First-principles data

We ran DFT-HSE06 on a neutral missing tantalum atom (site 2 of 2) in ordered Ta0.5Nb0.5P (C2) (36-atom simulation cell, with respect to the elemental phases) (remark: doubtful: it includes the strain energy of another functional's geometry) and found that its formation energy is 5.27 eV.

We ran DFT-HSE06 on a neutral missing platinum atom (12-fold site) in Pt5SnSb (P4/mmm) (28-atom simulation cell, with respect to the elemental phases) (remark: doubtful: it includes the strain energy of another functional's geometry) and found that its formation energy is 0.37 eV.

When a neutral missing palladium atom (12-fold site) in ScPd5Si (P4/mmm) (28-atom simulation cell, with respect to the elemental phases) is calculated with DFT-r2SCAN, the formation energy is 1.99 eV.

We ran DFT-HSE06 on a neutral missing aluminum atom (site 7 of 7) in ordered Ga0.125Al0.875P0.375As0.625 (Pm) (32-atom simulation cell, with respect to the elemental phases) (remark: doubtful: it includes the strain energy of another functional's geometry) and found that its formation energy is 5.29 eV.

When a neutral missing silicon atom in YCuSi (P4/nmm) (24-atom simulation cell, with respect to the elemental phases) is calculated with SevenNet-0 (machine-learned potential), the formation energy is 2.16 eV.

When a neutral Y vacancy in Y2AgGa9 (P4/mmm) (24-atom cell, from the pure elements) is calculated with DFT-PBEsol, the formation energy is 2.79 eV.

When a neutral nickel antisite on the lanthanum site in La2Ni4AgSi3 (P-4m2) (30-atom simulation cell, with respect to the elemental phases) is calculated with DFT-r2SCAN, the formation energy is 3.60 eV.

When a neutral platinum antisite on the silicon site (3-fold site) in YPtSi2 (P21/m) (32-atom simulation cell, with respect to the elemental phases) is calculated with DFT-HSE06 (remark: doubtful: it includes the strain energy of another functional's geometry), the formation energy is -1.07 eV.

We ran DFT-HSE06 on neutral interstitial nitrogen in ordered Sc0.5In0.5N (C2/c) (32-atom simulation cell, with respect to the elemental phases) (remark: doubtful: it includes the strain energy of another functional's geometry) and found that its formation energy is 3.86 eV.

We ran r2SCAN+rVV10 on a neutral V vacancy (site 3 of 7) in V13Mo3 (Amm2) (32-atom cell, Mo-rich) and found that its formation energy is 3.00 eV.

We ran r2SCAN+SOC on a neutral magnesium antisite on the aluminum site in MgY3Pd2CuAl2 (Amm2) (36-atom simulation cell, with respect to the elemental phases) (remark: doubtful: it includes the strain energy of another functional's geometry) and found that its formation energy is 0.74 eV.

We ran r2SCAN+SOC on a neutral missing copper atom (site 7 of 7) in RhAuCu14 (Amm2) (48-atom simulation cell, with respect to the elemental phases) (remark: doubtful: it includes the strain energy of another functional's geometry) and found that its formation energy is 1.15 eV.